Simulation summary

Calculations on Bi2Cd6Ti15As (space group Fmmm) with PET-MAD-S 1.6 (machine-learned potential) yield an enthalpy of formation of -0.14 eV per atom.
Calculations on CuAg3Co3 (space group Cm) with HSE06 hybrid DFT (remark: doubtful: it includes the strain energy of another functional's geometry) yield an enthalpy of formation of 0.15 eV per atom.
With r2SCAN meta-GGA, we obtain for Au8InSn2 (space group C2/m) (remark: doubtful: it includes the strain energy of another functional's geometry) an enthalpy of formation of -0.02 eV per atom.
With DFT-LDA, we obtain for HgCd2S2Te (space group Imm2) (remark: doubtful: it includes the strain energy of another functional's geometry) an enthalpy of formation of -0.45 eV per atom.
Calculations on NbTi5C2 (space group Pm) with rMS-RPBEl (remark: doubtful: it includes the strain energy of another functional's geometry) yield an enthalpy of formation of -0.43 eV per atom.
Calculations on Ir2PtGe4 (space group R-3m) with DFT-LDA (remark: doubtful: it includes the strain energy of another functional's geometry) yield an enthalpy of formation of -0.32 eV per atom.
With r2SCAN meta-GGA, we obtain for Ni2PdPt2Co3 (space group Pmmm) (remark: doubtful: it includes the strain energy of another functional's geometry) an enthalpy of formation of -0.08 eV per atom.
Calculations on H8As2ClF (space group F-43m) with HSE06 hybrid DFT yield an enthalpy of formation of -0.18 eV per atom.
With PET-MAD-S 1.6 (machine-learned potential), we obtain for Ga5AlIn2P6Sb2 (space group Pm) an enthalpy of formation of -0.35 eV per atom.
With r2SCAN meta-GGA, we obtain for cadmium manganite (space group Imma) an enthalpy of formation of -1.73 eV per atom.
With PET-MAD-S 1.6 (machine-learned potential), we obtain for SnZr2 (space group P63/mmc) an enthalpy of formation of -0.55 eV per atom.
Calculations on Li3SbO4 (space group P-43n) with DFT-LDA (remark: doubtful: it includes the strain energy of another functional's geometry) yield an enthalpy of formation of -1.91 eV per atom.
With r2SCAN meta-GGA, we obtain for Ca4N4ClF (space group C2) an enthalpy of formation of -1.57 eV per atom.
Calculations on Mg5Ba2Si3 (space group P4mm) with GGA-PBEsol yield an enthalpy of formation of -0.31 eV per atom.
Calculations on Al4GaN2As3 (space group R3m) with mBEEF (remark: doubtful: it includes the strain energy of another functional's geometry) yield an enthalpy of formation of -0.48 eV per atom.
Calculations on AlRbS2 (space group C2/c) with PET-OMat-S+D3(BJ) (machine-learned potential) yield an enthalpy of formation of -1.40 eV per atom.
Calculations on Mg2NbZr3C2 (space group P-3m1) (ordered P3m1 structure with 0% unlike-atom pairs) with OFR2 (remark: doubtful: it includes the strain energy of another functional's geometry) yield an enthalpy of formation of -0.49 eV per atom.
With GGA-PBEsol, we obtain for BiTi2Zr2Sb (space group I4mm) an enthalpy of formation of -0.53 eV per atom.
Calculations on Sc3FeO6 (space group R-3) with DFT-LDA (remark: not the ground state; doubtful: it includes the strain energy of another functional's geometry) yield an enthalpy of formation of -3.31 eV per atom.
With GGA-PBEsol, we obtain for Be4CsSb3 (space group P4/mmm) an enthalpy of formation of 0.07 eV per atom.
With r2SCAN+D3(BJ), we obtain for AsOF (space group Pnma) an enthalpy of formation of -1.69 eV per atom.
With MACE-MPA-0 (machine-learned potential), we obtain for Ni4InSn2Sb (space group I4/mmm) an enthalpy of formation of 0.09 eV per atom.
With GGA-PBEsol, we obtain for Pt2Zr (space group Immm) an enthalpy of formation of -0.99 eV per atom.
Calculations on ordered Ta0.8Nb0.2W (space group P4/mmm) with HSE06 hybrid DFT yield an enthalpy of formation of -0.09 eV per atom.
Calculations on Ni2TiLaGe2 (space group P-3m1) with PET-OMat-S (machine-learned potential) yield an enthalpy of formation of -0.74 eV per atom.
With OFR2, we obtain for Bi3Se3O (space group P63/m) (remark: doubtful: it includes the strain energy of another functional's geometry) an enthalpy of formation of -0.51 eV per atom.
With r2SCAN meta-GGA, we obtain for GaIn5Sb6 (space group C222) an enthalpy of formation of -0.24 eV per atom.
Calculations on Au2ScCaGe2 (space group P-3m1) with r2SCAN meta-GGA yield an enthalpy of formation of -0.74 eV per atom.
With r2SCAN+D3(BJ), we obtain for Li2AuS2 (space group I4/mmm) an enthalpy of formation of -0.86 eV per atom.
With WC, we obtain for ZnNi2Co (space group P4/mmm) an enthalpy of formation of -0.10 eV per atom.
Calculations on PbCd4S5 (space group R3m) with HSE06 hybrid DFT (remark: doubtful: it includes the strain energy of another functional's geometry) yield an enthalpy of formation of -0.65 eV per atom.
Calculations on BaGe3O4 (space group P-62c) with GGA-PBEsol yield an enthalpy of formation of -1.78 eV per atom.